Simulation summary

Crystal; Symmetry; Functional; Remark; E_form [eV/atom]
Ta3NbO8; P2/m; DFT-LDA; -; -3.04
Ta2Mo2SeTe7; P3m1; DFT-LDA; doubtful: it includes the strain energy of another functional's geometry; -0.37